Simulation summary

* amorphous InGaZnO4 of low density (4.75 g/cm³), Zn atom (bonded to 3 O; to 4 O without the defect; 3.26 Å from the defect) at an O vacancy holding two H (charge +2; as one H on metal and a hydroxyl; the missing O was bonded to 2 In and 1 Zn; nearest metals In at 2.0 Å, Zn at 2.5 Å, Zn at 2.8 Å, Zn at 3.7 Å and Ga at 4.0 Å): r²SCAN (remark: such values missed their lab check; a learned potential made the glass; includes a lasting rearrangement of the glass) ⁶⁷Zn quadrupole coupling constant (C_Q) 50.9 MHz, asymmetry parameter η of the electric field gradient tensor 0.12
* Ta2N (ditantalum nitride) (P-31m), migration of the F interstitial, in the fastest direction, within the (001) plane: r²SCAN + harmonic transition-state theory (remark: not checked against measurements; most of the impurity would be trapped at vacancies, so a measured diffusivity would be lower; reaching this path from the most stable site may cost more) common logarithm of the diffusion constant in m² s⁻¹ at 100 °C -19.1, common logarithm of the diffusion constant in m² s⁻¹ at 400 °C -13.5, common logarithm of the diffusion constant in m² s⁻¹ at 800 °C -10.8, diffusion E_a (local Arrhenius slope, 400 °C) 0.94 eV, log10 D_0 (D_0 in m²/s, T = 400 °C) -6.4
* reaction [Ge(C3H3O4)(OH)3] + C3H4O4 ⇌ [Ge(C3H2O4)2(H2O)2] + H2O in aqueous solution, ligand, in any protonation state: malonate: ωB97M-V/SMD//B3LYP-D4 with no outer waters (remark: not checked against measurements, and ωB97M-V/SMD's mean absolute error on binding constants is 8.1 log units) log K_eq at 25 °C -2.7, standard reaction Gibbs energy at 25 °C 15.7 kJ mol⁻¹
* HfF4(100) with a single HfF4 unit added, reaction Hf* + F* + SiBr4(g) → HfBr* + SiFBr3(g) at the added Hf atom (originally bonded to 6 F), 1.52 nm² cell: HSE06-D3(BJ)//r²SCAN+rVV10 (remark: not checked against measurements) reaction energy for uptake of the ligand -0.25 eV
* CH2NH* → CH2N* + H* on Mo(321): harmonic transition-state theory on RPBE//rev-vdW-DF2 base-10 logarithm of the forward reaction rate constant in s⁻¹ at 200 °C 2.4, base-10 logarithm of the forward reaction rate constant in s⁻¹ at 300 °C 4.3, base-10 logarithm of the forward reaction rate constant in s⁻¹ at 400 °C 5.6, log10 of the backward rate constant in site⁻¹ s⁻¹ at 300 °C and unit coverages -2.7, log10 of the fraction of gas-phase collisions with the surface that lead to reaction at 300 °C 0.0
* Nd-doped wurtzite AlN with Nd on 33.3% of cation sites, stress-free, one quasi-random Al32Nd16N48 cell, single domain: HSE06 (remark: not checked against measurements) e33 1.50 C/m2, e31 -0.86 C/m2, e15 -0.59 C/m2, substrate-clamped piezoelectric coefficient (e31,f) -1.55 C/m2
* gaseous Co(NO)⁺, doublet, cation of: nitrosylcobalt: PBE0-D3(BJ)//ωB97X-D3(BJ) ΔE_elec (quartet − doublet) 0.26 eV
* amorphous Si3N4 with surface densities of 4.3 NH2 and 4.3 NH per nm², reaction N-H* + HfCp(NMe2)3 → N-Hf(C5H5)(NMe2)2* + HNMe2 (HfCp(NMe2)3 = (cyclopentadienyl)tris(dimethylamido)hafnium) at a full inhibitor layer of acetylacetone (enol) (bound by Hacac + NH2* → C5H7O2* + NH3; 3.4 per nm²), 1.16 nm² cell, gas at 10 Pa: transition-state theory on optB88-vdW//r²SCAN+rVV10 (remark: not checked against measurements; from a constrained structure, not a true saddle; its edge-sharing tetrahedra may be unusually reactive; one patch of a glass that a learned potential made; the slab has a lower form; with estimated vibrations) log10 of the forward rate constant from the adsorbed state (s⁻¹) at 250 °C -62.9
* amorphous phase of MgSiO3, reaction Si-O + HF → Si-F + H-O of one molecule with one Si-O bond, at one 1.62 Å bond picked for a low product, with the attacked Si bonded to 4 O, and the leaving O to 1 Si and 2 Mg at angles of 91° and 170° to the bond: r²SCAN+rVV10 (remark: this method missed its lab check on reaction energies; a learned potential made the glass; other bonds change too; the search is unsure in glasses with a metal; the molecule splits at another bond first) energy of the product minus that of the free molecule plus the empty glass -1.26 eV
* oxygen vacancy in amorphous mixed In–Zn oxide, metal ratio In:Zn = 1:2, 156-atom sample no. 7: r²SCAN (remark: a learned potential made the glass; not checked against measurements) ⟨E⟩ over all locally relaxed O sites minus E of the most stable configuration found, charge state +2 1.48 eV, SD of the energy distribution over all O sites, charge +2, each site only locally relaxed 0.65 eV
* zinc-blende indium phosphide, interstitial B, charge +1, no free-carrier scattering: PBEsol (partly with r²SCAN force constants) + T-matrix and Boltzmann transport (remark: the same calculation in r2SCAN missed its lab check on dopants that give free carriers; the defect's scattering is probably a little low) lattice thermal conductivity κ_L (300 K, 1e17 defects/cm³) 49.8 W/(m·K), 300 K lattice thermal conductivity at a defect density of 1E18 cm-3 44.7 W/(m·K), k_L (300 K, defect conc. 1e19 cm⁻³) 32.0 W/(m·K), 300 K lattice thermal conductivity at a defect density of 1E20 cm-3 17.2 W/(m·K), κ_L at room temperature with 1 × 10²¹ defects/cm³ 8.18 W/(m·K)
* densified a-SiO2, one triplet O2 molecule: transition-state theory on rev-vdW-DF2 on r²SCAN+rVV10 geometries (remark: not checked against measurements; the glass is a bond-switching model; the search can miss sites where the gas takes an electron or reacts; uncertain by an order of magnitude or more; a real film may be far more permeable; in some cells a lower path may be missing) 5-cell median of log₁₀ permeability at 25 °C in the dilute limit, with permeability in mol·m/(m²·s·Pa) -44.5, 5-cell median of log₁₀ permeability at 200 °C in the dilute limit, with permeability in mol·m/(m²·s·Pa) -33.9, 5-cell median of log₁₀ permeability at 400 °C in the dilute limit, with permeability in mol·m/(m²·s·Pa) -28.4, 5-cell median of log₁₀ permeability at 900 °C in the dilute limit, with permeability in mol·m/(m²·s·Pa) -22.8
* a-GaZnO (Ga:Zn = 5:1), Ga atom (bonded to 6 O; to 5 O without the defect; 3.56 Å from the defect) at interstitial H (charge -1; as H on metal; nearest metals Ga at 1.5 Å, Ga at 2.0 Å, Ga at 3.2 Å, Zn at 3.3 Å and Ga at 3.6 Å): r²SCAN (remark: such values missed their lab check; a learned potential made the glass; usually not the lowest form at this charge; includes a lasting rearrangement of the glass) gallium-71 quadrupolar coupling C_Q 18.5 MHz, asymmetry parameter η of the electric field gradient tensor 0.71
* excess Bi atom dissolved in methylated organosilicate (SiCOH), one –CH3 per Si, charge +1, mean over cells' lowest sites: r²SCAN (remark: this method missed its lab check; the glass is a bond-switching model) distance between Bi and the closest atom 1.80 Å
* CH2C(CH2)CHO* + O* -> CH2C(CH2)CO* + OH* on Ru (10-11): harmonic transition-state theory on rev-vdW-DF2 (remark: this method missed its lab check on barriers) log10 k_fwd (s⁻¹ per site, unit coverages) at 200 °C -1.7, log10 k_fwd (s⁻¹ per site, unit coverages) at 300 °C 0.9, log10 k_fwd (s⁻¹ per site, unit coverages) at 400 °C 2.8, log10 of the backward rate constant in site⁻¹ s⁻¹ at 300 °C and unit coverages 4.4
* (110) 180° domain wall in orthorhombic Pca21 Hf0.5Zr0.5O2, with the tetragonal pattern kept and the polar layers in register, cations ordered in planes that alternate along a: HSE06 on r²SCAN+rVV10 geometries (remark: not checked against measurements) DW energy 302.8 mJ/m², domain-wall migration barrier for a one-step shift of the whole wall, with O staying in its cation tetrahedron 52.4 mJ/m²